BEEF-vdW gives Pt2CaAs in I-42d, no. 122 a calculated VBM–CBM gap of 0.00 eV.
LDA gives ordered Mg0.5Cd0.5Cl in R-3m, no. 166 a calculated VBM–CBM gap of 0.23 eV.